First-principles data

We ran HISS on V_O–2H complex near the interface of a-HfO₂ on a-In₃GaZn₂O₈ (0.1 angstroms inside the HfO₂ (amorphous) from interface 1) (remark: one site in one model; the passivant doesn't stay bonded at the defect; a nearby site is lower; a lower state of another sort isn't counted; the same calculation in HSE06 missed its lab check) and found that its E(+4/+2) − E_V, with E_V of amorphous In₃GaZn₂O₈ is 2.94 eV. We ran TASK on O vacancy in the vicinity of the a-In₃GaZn₂O₈/a-Al₂O₃ interface (0.6 angstroms inside the In₃GaZn₂O₈ (amorphous) from interface 2) (remark: one site in one model; one charge is only metastable; the glass itself may hold the carrier; a lower structure may be missing; the same calculation in HSE06 missed its lab check) and found that its E(+2/+1) − E_V, with E_V of amorphous In₃GaZn₂O₈ is 2.40 eV.